Simulation summary

- tetragonal V2Co9Al (P4/mmm): DFT (r2SCAN) minimum V–Co interatomic distance 2.45 angstrom, first-neighbor distance r(Co–Co) 2.47 angstrom, minimum Co–Al interatomic distance 2.51 angstrom
- orthorhombic La3NbO7 (Cmcm): GW (G₀W₀@r2SCAN) calculated minimum direct band gap 4.95 eV, quasiparticle residue at the top of the valence band 0.76, renormalisation factor Z at the conduction-band minimum 0.79, calculated band gap with SOC 4.85 eV, calculated smallest same-k valence-to-conduction gap with SOC 4.94 eV; vs measured: La3NbO7 (phase not stated): band gap 3.9 eV (powder)
- tetragonal Ca2Ni3IrSb4 (P-4m2): DFT (r2SCAN) hyperbolic bandwidth 0.00 eV, mean imaginary part of the interband dielectric function from 800 to 2500 nm 32
- MgIn15Sn4 (P4/mmm): DFT (r2SCAN) first-neighbor distance r(In–In) 3.17 angstrom, minimum Mg–In interatomic distance 3.17 angstrom, minimum In–Sn interatomic distance 3.18 angstrom
- triclinic C17H17ClN2O (P-1): r2SCAN+rVV10 shifted to the HSE06 gap refractive index in the long-wavelength limit 1.77, ε_inf 3.15, RI at 589 nm 1.83, long-wavelength birefringence 0.312, birefringence at 589 nm 0.365, Abbe number (ν_d) 19
- orthorhombic TmCuS2 (Pnma): DFT (r2SCAN) elastic constant C11 119 GPa, elastic constant C12 49.6 GPa, elastic constant C13 63.2 GPa, elastic constant C22 142 GPa, elastic constant C23 51.7 GPa, elastic constant C33 144 GPa
- YPt2Ge (Pnma): DFT (r2SCAN) V_zz(Y) -5.26 ×10²¹ V/m², Y quadrupolar asymmetry parameter η_Q 0.34, V_zz(Ge) 4.89 ×10²¹ V/m², Ge quadrupolar asymmetry parameter η_Q 0.28, Ge quadrupolar coupling magnitude 23.2 MHz, highest ν_NQR(Ge) 3.84 MHz
- cubic ordered Sr0.5Ca0.5Ir2 (F-43m): DFT (r2SCAN) normalized volume derivative of the magnetic moment, (V/M)(dM/dV) 3.09, K 169 GPa